Task: estimate the r2SCAN result for Na2PtH4 (I4/mmm).
Answer: density ρ 4.56 g/cc, formation energy with respect to competing phases -32 meV per atom and cohesive energy E<sub>c</sub> 2.90 eV per atom